Simulation summary

Within r2SCAN+rVV10, a vacuum-separated HfO₂ (001) slab containing 6 cation planes and constructed from the non-centrosymmetric orthorhombic structure (space group Pca2_1) (polar c axis, 1 HF adsorbed on each surface per 26 Å² cell, surfaces labeled by the as-cut polarization) (remark: not checked against measurements; the film left that phase as it relaxed, and what it became depends on the search) is found to have a slab energy in excess of the bulk crystal and free HF at 0 K, divided by the total area of both surfaces of 0.294 J/m2 and a relative energy (references: bulk monoclinic P21/c and free HF, 0 K) of 125.0 meV per cation.
Within rev-vdW-DF2, the band of the Si-N stretch of NH2 bonded to Hf and Si (the higher in wavenumber of 2 such; one mode per cell) at the reacting site after the step N-H* + N-Hf(NH2)3* → (N)2Hf(NH2)2* + NH3 (earlier: HfCl4 binds at N-H and loses Cl as HCl, then NH3 replaces the grafted group's Cl with NH2, releasing HCl (three times)) on β-Si₃N₄(0001) (NH₂: 6.0 nm⁻², NH: 6.0 nm⁻²) (1.5 nm² per periodic cell) (remark: the product may have lower forms) is found to have a ⟨d⟩ of the stretching bonds of 1.764 Å.
boron at the coincidence-lattice interface of copper (111) with the tantalum-terminated (0001) face of WC-type TaN (solute at the most stable interstitial site, one per 0.66 nm², 4:3 coincidence cell, 30° rotation, TaN strained by -0.6% and -0.6%) was studied in DFT-r2SCAN (remark: not checked against measurements; an idealized interface, with no sites tried inside the TaN), where its solute binding energy relative to an interstitial site in bulk Cu, negative if bound equals -1.47 eV.
Within harmonic transition-state theory on rev-vdW-DF2, AlH₃Cl* → AlH₂Cl* + H* on the Al-terminated NiAl(100) surface (remark: this method missed its lab check on barriers) is found to have a log10 of the rate constant of the forward reaction in s⁻¹ at 200 °C of 9.9, a log10 of the rate constant of the forward reaction in s⁻¹ at 300 °C of 10.5, a log10 of the rate constant of the forward reaction in s⁻¹ at 400 °C of 10.8 and a log10(k_rev/s⁻¹) at 300 °C, per site at unit coverages of 9.8.
Within RPBE//r2SCAN+rVV10, the reaction InCH3(g) → InCH3* (adsorption of a growth species) on clean GaAs(110) surface (in-plane supercell area 1.35 nm²) (remark: not checked against measurements) is found to have an adsorption energy Ead (more negative means stronger binding) of -1.09 eV.
The La(Zr)-F(O) complex in monoclinic ZrO₂ (charge 0, on the O site with 3 Zr at 2.05 to 2.16 Å, atom: F with 2 Zr at 2.19 Å, 1 La at 2.46 Å and 6 O at 2.65 to 2.78 Å, part of the defect) was studied in r2SCAN ΔSCF (remark: such values missed their lab check, which had only other elements), where its F 1s XPS chemical shift vs. F on the O site (q = +1) equals -0.46 eV, its initial-state term of ΔEB(F 1s) (reference: F on the O site, defect charge +1) equals -0.45 eV and its final-state component of the F 1s CLS (vs. F_O with q = +1) equals -0.01 eV.
Within r2SCAN molecular dynamics, a knocked-on selenium atom in WSe₂ (2H, atom with 3 W neighbours, 150-atom supercell, 0 K, lattice constants from r2SCAN+rVV10, PKA direction ≈3° from [0001], 47° from the direction to a bonded neighbour, path passing 0.2 Å from the Se atom 3.3 Å along it) is found to have a maximum PKA displacement at a recoil energy of 6.91 eV of 0.84 Å, a maximum PKA displacement at a recoil energy of 11.9 eV of 1.10 Å, a maximum PKA displacement at a recoil energy of 20.6 eV of 2.20 Å, a maximum PKA displacement at a recoil energy of 24.8 eV of 2.28 Å, a maximum PKA displacement at a recoil energy of 29.7 eV of 2.14 Å and a maximum PKA displacement at a recoil energy of 35.7 eV of 2.35 Å.
Within rev-vdW-DF2, the band of the rock of CH3 bonded to Si (the highest in wavenumber of 3 such; 3 modes per cell) at the reacting site after the step S-H* + SiMe3(NMe2) → S-SiMe3* + HNMe2 on zinc-blende ZnS(110), with one H2S for each top Zn, a third of them split into SH and H (1.2 nm² cell) (remark: not checked against measurements; the product may have lower forms) is found to have an out-of-plane IR intensity per cell of 76 km/mol.
Within r2SCAN+rVV10, a short-circuited W(110)/wurtzite Al₀.₆₇Sc₀.₃₃N(0001)/W(110) capacitor (8 cation planes thick, ordered alloy with zigzag chains of the rarer cation, bcc W strained to fit the film, abrupt single-domain model, with 1/3 N removed for each outermost cation at its top interface, polarized away from the top interface, planes counted from the interface that the polarization points away from) (remark: not checked against measurements) is found to have a DOS(EF) of cation plane 1 of 0.076 per eV per cation, a DOS(EF) of cation plane 2 of 0.0078 per eV per cation, a DOS(EF) of cation plane 3 of 0.0011 per eV per cation, a DOS(EF) of cation plane 4 of 0.00016 per eV per cation, a DOS(EF) of cation plane 5 of 0.00026 per eV per cation and a DOS(EF) of cation plane 6 of 0.0013 per eV per cation.
diffusion of the pair of substitutional P and a vacancy on Cu sites along the Σ5 (310)[001] symmetric tilt grain boundary in θ-CuAl2 was studied in DFT-PBEsol (remark: not checked against measurements), where its defect segregation energy with respect to bulk CuAl₂ (negative = bound) equals -0.64 eV.
An O atom (neighbours Ga at 1.89 Å (which has 4 O), Zn at 2.02 Å (4 O), Zn at 2.04 Å (4 O), In at 2.13 Å (5 O); 2.64 Å from the defect) at an O vacancy (charge +2; the missing O was bonded to 2 In and 2 Ga; nearest metals Ga at 2.2 Å, In at 2.4 Å, In at 2.5 Å, Ga at 3.0 Å and Ga at 3.3 Å) in amorphous In-Ga-Zn oxide (In:Ga:Zn = 2:3:1) was studied in LAK on r2SCAN geometries (remark: such values missed their lab check; a learned potential made the glass), where its nuclear quadrupole coupling constant C_Q of ¹⁷O equals 3.40 MHz and its quadrupole asymmetry parameter η equals 0.57.
One impact of a neutral 25 eV Ar atom on α-cristobalite SiO₂(101) with 4.9 Si–H per nm² (normal incidence at 0 K, aimed 0.1 Å off the highest Si, the path missing an H 1.3 Å above the top by 0.68 Å and a top-level Si by 0.10 Å, z measured downward from the host's highest atom, negative above it) was studied in r2SCAN molecular dynamics (remark: one trajectory, not a mean), where its instantaneous depth of the bombarding particle 1.2 fs into the trajectory equals -4.16 Å, its instantaneous depth of the bombarding particle 7.1 fs into the trajectory equals -3.51 Å, its instantaneous depth of the bombarding particle 13 fs into the trajectory equals -2.87 Å, its instantaneous depth of the bombarding particle 19.7 fs into the trajectory equals -2.18 Å, its instantaneous depth of the bombarding particle 26.2 fs into the trajectory equals -1.57 Å and its instantaneous depth of the bombarding particle 31.6 fs into the trajectory equals -1.20 Å.